Simulation summary

Formula; Symmetry; Case; Method; Remark; ΔEf [eV]
ordered Sc0.875Ga0.125N; C2/m; neutral Ga on the Sc site (Ga_Sc) (site 3 of 4), supercell size: 32 atoms, reference: pure elements; DFT-r2SCAN; -; 4.52
PdO2F2; P-1; neutral F vacancy (site 2 of 2), 30-atom cell, from the pure elements; rMS-RPBEl; doubtful: it includes the strain energy of another functional's geometry; 2.48
Al6P2AsSb3; P3m1; neutral Al vacancy defect (Vac_Al) (next to 3 P and 1 Sb), supercell size: 48 atoms, reference: pure elements; vdW-DF-cx; doubtful: it includes the strain energy of another functional's geometry; 2.95
Zr3RhCu2Al3; P31m; neutral Zr vacancy, 27-atom cell, from the pure elements; DFT-HSE06; doubtful: it includes the strain energy of another functional's geometry; 3.93
Ti3Cu; Pm-3n; neutral Ti vacancy, 32-atom cell, Ti-rich; r2SCAN+D3(BJ); -; 2.43
Cd2HgSeTe2; P3m1; neutral Cd vacancy (next to 4 Se), 36-atom cell, from the pure elements; DFT-PBEsol; -; 2.92
NaH3O2; Pbca; neutral H vacancy defect (Vac_H) (site 3 of 3), supercell size: 48 atoms, reference: pure elements; SevenNet-l3i5+D3(BJ) (machine-learned potential); -; 2.81
LaPtSi2; Cmcm; neutral La vacancy, 32-atom cell, from the pure elements; DFT-PBEsol; -; 4.99
Cs2NaCrF6; Fm-3m; neutral Cr vacancy, 40-atom cell, from the pure elements; TM; doubtful: it includes the strain energy of another functional's geometry; 11.08
ordered Ba0.5Ca0.5TaO3; P4/mmm; neutral F interstitial (F_i), supercell size: 30 atoms, reference: pure elements; SevenNet-l3i5 (machine-learned potential); -; -2.50
RuPtGa2; P4/mmm; neutral Ru on the Ga site (Ru_Ga), supercell size: 32 atoms, reference: pure elements; DFT-PBEsol; -; 2.43
Hf2Mn3Ge; R-3m; neutral Hf vacancy defect (Vac_Hf), supercell size: 24 atoms, reference: pure elements; SevenNet-l3i5 (machine-learned potential); -; 2.52
ordered Cd0.25Zn0.75S0.75Te0.25; R3m; neutral interstitial Zn (Zn_i), supercell size: 32 atoms, reference: pure elements; DFT-PBEsol; -; 1.76
Fe4PdNi7; P-1; neutral Pd-on-Fe antisite (next to 3 Fe, 8 Ni and 1 Pd), 24-atom cell, from the pure elements; DFT-r2SCAN; -; 0.10
Mg3La3AuIn2; P31m; neutral In vacancy, 27-atom cell, from the pure elements; AM05; doubtful: it includes the strain energy of another functional's geometry; 2.07
ordered PbSe0.75Te0.25; Cmmm; neutral Se vacancy defect (Vac_Se) (site 2 of 2), supercell size: 32 atoms, reference: pure elements; PET-MAD-S 1.6 (machine-learned potential); -; 2.82